Computed values

At the mBEEF level, the (010) CdCu2GeS3Se surface [Cm] (11.7 Å thick film) shows a theoretical band gap E_g of 1.21 eV.
At the HSE06 level, Al5Co2Rh2Ru [Cm] shows a theoretical band gap E_g of 0.00 eV.
At the PBEsol+DMFT level, the (010) RuTa2Sc surface [Immm] (4.5 Å thick film) shows a theoretical band gap E_g of 0.00 eV.
According to HSEsol, the (11-20) W3V4Ti2 surface [P-3m1] (8.7 Å thick film) has a theoretical band gap E_g of 0.00 eV.
At the vdW-DF2 level, the (100) AlAgZr2 surface [I4/mmm] (8.6 Å thick film) shows a theoretical band gap E_g of 0.00 eV.
According to PBEsol, AlIn3N4 [Pm-3m] has a theoretical band gap E_g of 0.56 eV.
At the HSE03 level, Lu2O3 [R-3c] shows a theoretical band gap E_g of 5.62 eV. Experimentally, Lu2O3 (cubic, Ia-3) has a band gap of 5.8 eV.
At the optB86b-vdW level, the (001) NiZrSi surface [I4/mmm] (6.5 Å thick film) shows a theoretical band gap E_g of 0.00 eV.
According to r2SCAN+SOC, the (100) GaPt2YGe surface [P4/nmm] (6.2 Å thick film) has a theoretical band gap E_g of 0.00 eV.
According to HSE06, the (010) surface of ZrTiTe3 [P21/m] (7.6 Å film) has a theoretical band gap E_g of 0.35 eV.
At the PBEsol level, AlBNP [P3m1] shows a theoretical band gap E_g of 1.13 eV.
At the PBEsol level, Rh3CoSb8 [P1] shows a theoretical band gap E_g of 0.00 eV.
At the r²SCAN level, the (10-10) surface of Hf2Mn3Fe [P63/mmc] (4.2 Å film) shows a theoretical band gap E_g of 0.00 eV.
According to HISS, a (100)-cut slab of PtCo2Si2 (approximately 13 Å thick, indexed in the ordered unit cell, with Ru on the outermost Co sites) has a theoretical band gap E_g of 0.00 eV.
At the OFR2 level, RhMoZr2 [Fm-3m] shows a theoretical band gap E_g of 0.00 eV.
According to HSE06, the (100) RuTa4 surface [I4/m] (7.2 Å thick film) has a theoretical band gap E_g of 0.00 eV.